First-principles data

We ran PBE on ordered GaAs0.5P0.5 (No. 10) (1/1 superlattice) and found that its mean P–neighbor distance (4 nearest neighbors) is 2.390 Å and its mean As–neighbor distance (4 nearest neighbors) is 2.465 Å.
When In2GaAsPSb (Pc) (2 + 2 superlattice) is calculated with PBEsol, the mean P–neighbor distance (4 nearest neighbors) is 2.510 Å and the mean As–neighbor distance (4 nearest neighbors) is 2.591 Å.
When In2Al2AsPSb2 (No. 25) (2/2 superlattice) is calculated with PBE, the mean P–neighbor distance (4 nearest neighbors) is 2.550 Å.